Calculated properties

dried amorphous SiO2, with strained, exposed Si and 1.4 free OH per nm², reaction HfCl4 → HfCl3* + Cl*, 1.45 nm² cell, gas at 10 Pa | transition-state theory on ωB97M-V//r²SCAN+rVV10 (remark: r2SCAN+rVV10 missed its lab check on sticking probabilities; one patch of a glass that a learned potential made; other bonds change too; the slab has a lower form; with estimated vibrations) | log10 of the site-normalised net rate (s⁻¹) at 150 °C, parallel reactions not considered -2.1 | log10 of the site-normalised net rate (s⁻¹) at 250 °C, parallel reactions not considered 0.7 | log10 of the site-normalised net rate (s⁻¹) at 350 °C, parallel reactions not considered 1.5 | log10 of the site-normalised net rate (s⁻¹) at 450 °C, parallel reactions not considered 1.3
clean (100)-oriented TiN surface, reaction [C2H5O]* + HfCl4 → Cl* + [C2H5O]HfCl3 at a full inhibitor layer of ethanol (bound by EtOH → C2H5O* + ½ H2; 6.7 per nm²), less one molecule per cell,, 10 Pa gas pressure, 1.78 nm² cell | transition-state theory on rev-vdW-DF2//r²SCAN+rVV10 (remark: not checked against measurements; from a constrained structure, not a true saddle; in the adsorbed product the ligand only bridges to the surface; the constraint may raise the top; the products lie above the transition state; with estimated vibrations) | log10 of the site-normalised net rate (s⁻¹) at 150 °C, parallel reactions not considered -2.4 | log10 of the site-normalised net rate (s⁻¹) at 250 °C, parallel reactions not considered -2.2 | log10 of the site-normalised net rate (s⁻¹) at 350 °C, parallel reactions not considered -2.0
bare a-HfO<sub>2</sub>, reaction MoF6 → MoF5* + F*, 10 Pa gas pressure, 1.19 nm² cell | transition-state theory on r²SCAN+rVV10 (remark: this method missed its lab check on sticking probabilities; a higher saddle may lie on the way; a lower, reacted state exists; an upper limit; includes a rearrangement of the surface; no saddle was found; one patch of a glass that a learned potential made) | log10 of the site-normalised net rate (s⁻¹) at 150 °C, parallel reactions not considered 4.2 | log10 of the site-normalised net rate (s⁻¹) at 250 °C, parallel reactions not considered 4.2 | log10 of the site-normalised net rate (s⁻¹) at 350 °C, parallel reactions not considered 4.2 | log10 of the site-normalised net rate (s⁻¹) at 450 °C, parallel reactions not considered 4.1
clean Ru(0001), reaction [C6H6N]* + HfCp2Me2 → Me* + [C6H6N]Hf(C5H5)2Me* (HfCp2Me2 = bis(cyclopentadienyl)dimethylhafnium) at a full inhibitor layer of aniline (bound by aniline → C6H6N* + ½ H2; 1.9 per nm²), less one molecule per cell,, 10 Pa gas pressure, 1.57 nm² cell | transition-state theory on r²SCAN+rVV10 (remark: not checked against measurements; from a constrained structure, not a true saddle; the product can fall back, so it assumes a further step that takes 1 s; with estimated vibrations) | log10 of the site-normalised net rate (s⁻¹) at 150 °C, parallel reactions not considered 2.5 | log10 of the site-normalised net rate (s⁻¹) at 250 °C, parallel reactions not considered 2.6 | log10 of the site-normalised net rate (s⁻¹) at 350 °C, parallel reactions not considered 0.9
bare W(110), reaction AlMe3 → AlMe2* + Me* (AlMe3 = trimethylaluminium) at a full inhibitor layer of aniline (bound by aniline → C6H6N* + ½ H2; 2.7 per nm²), less one molecule per cell,, 1.48 nm² cell, gas at 10 Pa | transition-state theory on rev-vdW-DF2//r²SCAN+rVV10 (remark: not checked against measurements; the product can fall back, so it assumes a further step that takes 1 s; with estimated vibrations) | log10 of the site-normalised net rate (s⁻¹) at 150 °C, parallel reactions not considered 2.7 | log10 of the site-normalised net rate (s⁻¹) at 250 °C, parallel reactions not considered 2.2 | log10 of the site-normalised net rate (s⁻¹) at 350 °C, parallel reactions not considered 1.0
clean Cu(111), reaction Ru(PhEt)(Et-chd) → RuC8H12* + C8H10* (Ru(PhEt)(Et-chd) = (1-ethyl-1,4-cyclohexadiene)(ethylbenzene)ruthenium), 10 Pa gas pressure, 1.48 nm² cell | transition-state theory on rev-vdW-DF2//r²SCAN+rVV10 (remark: this method missed its lab check on sticking probabilities; a by-product's leaving isn't counted; a structure isn't fully relaxed; an approximate top, which may be no true saddle; the product can fall back, so it assumes a further step that takes 1 s; with estimated vibrations) | log10 of the site-normalised net rate (s⁻¹) at 150 °C, parallel reactions not considered -0.9 | log10 of the site-normalised net rate (s⁻¹) at 250 °C, parallel reactions not considered -1.8 | log10 of the site-normalised net rate (s⁻¹) at 350 °C, parallel reactions not considered -3.4 | log10 of the site-normalised net rate (s⁻¹) at 450 °C, parallel reactions not considered -4.6
amorphous Si<sub>3</sub>N<sub>4</sub> with 4.3×10¹⁴ cm⁻² NH<sub>2</sub> and 4.3×10¹⁴ cm⁻² NH, reaction [C2H3O2]* + MoCp2H2 → H* + [C2H3O2]MoH(C5H5)2 (MoCp2H2 = bis(cyclopentadienyl)dihydridomolybdenum) at a full inhibitor layer of acetic acid (bound by AcOH + NH2* → C2H3O2* + NH3; 4.3 per nm²), 10 Pa gas pressure, 1.16 nm² cell | transition-state theory on rev-vdW-DF2//r²SCAN+rVV10 (remark: not checked against measurements; its edge-sharing tetrahedra may be unusually reactive; one patch of a glass that a learned potential made; the slab has a lower form; with estimated vibrations) | log10 of the site-normalised net rate (s⁻¹) at 150 °C, parallel reactions not considered -31.3 | log10 of the site-normalised net rate (s⁻¹) at 250 °C, parallel reactions not considered -25.7 | log10 of the site-normalised net rate (s⁻¹) at 350 °C, parallel reactions not considered -21.8
wurtzite CoO(0001) with 5.7 bridging OH per nm² (a model of native cobalt oxide), reaction Ru(tmm)(CO)3 → Ru(tmm)(CO)2* + CO (Ru(tmm)(CO)3 = tricarbonyl(trimethylenemethane)ruthenium) at a full inhibitor layer of 3-hexyne (bound by hexyne + H* → C6H11*; 2.8 per nm²), less one molecule per cell,, 10 Pa gas pressure, 1.40 nm² cell | transition-state theory on optB88-vdW//r²SCAN+rVV10 (remark: not checked against measurements; an unconfirmed saddle; this method nearly closes the oxide's gap; with estimated vibrations) | log10 of the site-normalised net rate (s⁻¹) at 150 °C, parallel reactions not considered -9.6 | log10 of the site-normalised net rate (s⁻¹) at 250 °C, parallel reactions not considered -7.9 | log10 of the site-normalised net rate (s⁻¹) at 350 °C, parallel reactions not considered -6.7